Simulation summary

compound, symmetry, system, functional, remark, defect formation energy [eV]
Ag3CuNi2Sn2, No. 38, "neutral silver vacancy defect (next to 4 Ag, 4 Ni and 4 Sn), 32-atom cell, from the pure elements", DFT-PBEsol, -, 0.34
ordered Ga0.75Al0.25As0.25Sb0.75, No. 160, "neutral antisite aluminum on the antimony sublattice (site 2 of 3), 32-atom cell, from the pure elements", rev-vdW-DF2, doubtful: it includes the strain energy of another functional's geometry, 0.80
Fe3CoNi8, No. 65, "neutral nickel vacancy defect (site 2 of 3), 24-atom cell, from the pure elements", DFT-PBE, -, 1.72
Zr2NbMoN4, No. 25, "neutral molybdenum vacancy defect, 32-atom cell, from the pure elements", SevenNet-0 (machine-learned potential), -, 0.23
Ge3Si4, No. 8, "neutral silicon vacancy defect (site 6 of 8), 42-atom cell, Si-rich", MACE-MPA-0 (machine-learned potential), -, 2.50
defect chalcopyrite CdAl2Se4, I-4, "neutral Cd interstitial, 35-atom cell, from the pure elements", DFT-PBEsol, -, 2.89
ordered MoSe0.25Te1.75, No. 6, "neutral tellurium vacancy defect (site 6 of 7), 24-atom cell, from the pure elements", rev-vdW-DF2, -, 2.93
VNbC2, No. 166, "neutral antisite vanadium on the niobium sublattice, 28-atom cell, from the pure elements", DFT-PBE, -, 0.32
IrCoNiSi6, No. 44, "neutral antisite cobalt on the iridium sublattice, 36-atom cell, from the pure elements", DFT-PBEsol, -, 0.03
Pb2SnS2Se, No. 156, "neutral tin vacancy defect, under +1% of biaxial strain in the (0001) plane, 24-atom cell, from the pure elements", PET-OMat-S (machine-learned potential), -, 1.47
ordered Sn0.25Ge0.75, No. 156, "neutral antisite germanium on the tin sublattice (site 1 of 2), 32-atom cell, Sn-rich", DFT (LDA), -, -0.33
GeO, No. 129, "neutral germanium vacancy defect, 32-atom cell, Ge-rich", optB88-vdW, doubtful: the cell's symmetry or starting geometry may have kept it from a lower structure, 2.04